Simulation summary

Calculations on rock salt zinc monoxide [Fm-3m, No. 225] with PBEsol yield a highest phonon frequency at q = 0 for the cell used in the calculation of 235.9 cm^-1.
With r2SCAN, we obtain for MgCd2STe2 [C2] a highest phonon frequency at q = 0 for the cell used in the calculation of 295.6 cm^-1.
Calculations on monoclinic FHOZn [Cm, No. 8] with PBEsol yield a highest phonon frequency at q = 0 for the cell used in the calculation of 3153 cm^-1.
Calculations on orthorhombic francium cesium rhodium fluoride (FrCsRhF5) [Pmmm, No. 47] with PBEsol (remark: doubtful: differences from other cells or methods may come from unequal k-meshes, smearings or other settings) yield a highest phonon frequency at q = 0 for the cell used in the calculation of 502.6 cm^-1.
Calculations on orthorhombic intermetallic Zr2Pd2LiAg [Amm2, No. 38] with PET-OMat-S (machine-learned potential) yield a highest phonon frequency at q = 0 for the cell used in the calculation of 431.5 cm^-1.
In experiments on FeGe2 (I4/mcm), the ordered moment is 1 μB (for Fe, 4.2 K, approximate). Calculations on orthorhombic iron digermanide [Fmmm, No. 69] with PBEsol yield a highest phonon frequency at q = 0 for the cell used in the calculation of 318.8 cm^-1, a maximum local spin moment of 1.308 Bohr magnetons and a density of states within about 0.4 eV of the Fermi energy of 0.489 states/eV per atom.
With HSE06, we obtain for Cs4Na4Po3Te [I4mm] a highest phonon frequency at q = 0 for the cell used in the calculation of 168.8 cm^-1 and a mixing enthalpy with respect to P4/nmm CsNaPo and P4/nmm CsNaTe of 1.048 meV atom⁻¹.
With r2SCAN, we obtain for Ag2CdGeSeS3 [Cm] a highest phonon frequency at q = 0 for the cell used in the calculation of 366.4 cm^-1 and a mixing enthalpy with respect to I-42m Ag2CdGeS4 and I-42m Ag2CdGeSe4 of 1.431 meV atom⁻¹.
With HSE06, we obtain for HfPd2Pt [P4/mmm] a highest phonon frequency at q = 0 for the cell used in the calculation of 219.3 cm^-1 and a mixing enthalpy with respect to Pm-3m HfPd3 and Pm-3m HfPt3 of -18.57 meV atom⁻¹.
Calculations on monoclinic CaFeOS [P2_1, No. 4] (+1.2% biaxial strain in the (100) plane) with HSE06 yield a highest phonon frequency at q = 0 for the cell used in the calculation of 576.2 cm^-1, a maximum local spin moment of 3.338 Bohr magnetons, a strain energy of 2.154 meV atom⁻¹ and an average of the two in-plane principal stresses (tension taken as positive) of 1.619 GPa.
With PBEsol, we obtain for Cu2MgI4 [I-42m] a highest phonon frequency at q = 0 for the cell used in the calculation of 261.3 cm^-1 and a directionally averaged hole effective mass (harmonic mean) of 0.671 m0.
Calculations on monoclinic GeSn2Te3 [C2/m, No. 12] with PET-OMat-S (machine-learned potential) yield a highest phonon frequency at q = 0 for the cell used in the calculation of 141.2 cm^-1.